Computed values

an antiparallel bilayer of CdI2-type CaCl2 sliding from AbC AcB to AbC BaC stacking, sites lettered from the bottom, anions in capitals by DFT (LDA) (remark: not checked against measurements; the LDA lacks long-range dispersion) => interlayer binding energy per unit area 6.91 meV/Å^2
Si diffusion along the Σ5 (210)[001] symmetric tilt grain boundary in fcc Al by DFT-r2SCAN (remark: this method missed its lab check) => activation energy for migration of the Si–vacancy pair on Al sites along [001] 0.55 eV, activation energy for migration of the Si–vacancy pair on Al sites along [1-20] 0.62 eV, activation energy for migration of the Si interstitial or interstitialcy along [001] 0.59 eV, activation energy for migration of the Si interstitial or interstitialcy along [1-20] 0.98 eV